Simulation summary

We ran r2SCAN+D3(BJ) on a (010) slab of BaZnO2 (barium zinc oxide) in Pna2_1 (3.7 Å film) and found that its electron affinity (EA) is 1.11 eV.
When the neutral tantalum vacancy (site 1 of 3) in Ta4Nb3VC8 in P2/m (32-atom cell, from the pure elements) is calculated with HSE06 (remark: doubtful: it includes the strain energy of another functional's geometry), the defect formation enthalpy ΔHf is 4.76 eV.